{"compound": "As2 Sr1 Th1", "space_group": "R-3m", "system": "start: r²SCAN", "method": "GW (G₀W₀@r²SCAN)", "calculated bandgap energy [eV]": 0.7}
{"compound": "B2 O6 Si1 Sr1", "space_group": "P1", "method": "GW (G₀W₀@r²SCAN)", "calculated bandgap energy [eV]": 8.8}
{"compound": "Li1 Lu1 O2", "space_group": "R-3m", "method": "DFT-HSE06", "calculated bandgap energy [eV]": 6.1}
{"compound": "terbium orthoniobate", "space_group": "C2/c", "method": "DFT-HSE06", "remark": "4f levels left out", "calculated bandgap energy [eV]": 5.3}
{"compound": "Ga1 Na1 Se2", "space_group": "I-42d", "method": "DFT-HSE06", "calculated bandgap energy [eV]": 2.8}
{"compound": "F6 Fe1 Ir1", "space_group": "R-3", "method": "DFT-r2SCAN", "calculated bandgap energy [eV]": 0.9}
{"compound": "Lu3 O7 Ta1", "space_group": "P-1", "method": "r²SCANh", "calculated bandgap energy [eV]": 4.8}
{"compound": "Bi1 Ca1 Cu1", "space_group": "P63mc", "method": "DFT-HSE06", "calculated bandgap energy [eV]": 0.2}
{"compound": "Bi1 S4 Se2 Y3", "space_group": "P21/m", "method": "r²SCAN+D4", "calculated bandgap energy [eV]": 2.1}
{"compound": "Hg4BrCl", "space_group": "R3m", "method": "r²SCAN+D3", "calculated bandgap energy [eV]": 1.4}
{"compound": "Al1 F6 Rb2 Tl1", "space_group": "F-43m", "method": "DFT-HSE06", "calculated bandgap energy [eV]": 7.0}
{"compound": "Rb2CuTaS4", "space_group": "Fddd", "method": "HSEsol", "calculated bandgap energy [eV]": 3.4}